First-principles data

* a-Ga-Zn-O (cation ratio Ga:Zn = 5:1), Ga atom (bonded to 4 O; 3.63 Å from the defect) at interstitial H (charge -1; as H on metal; nearest metals Ga at 1.7 Å, Ga at 1.9 Å, Ga at 2.7 Å, Ga at 3.3 Å and Ga at 3.4 Å): LAK on r2SCAN geometries (remark: such values missed their lab check; a learned potential made the glass; usually not the lowest form at this charge) ⁷¹Ga quadrupolar coupling constant C_Q -8.4 MHz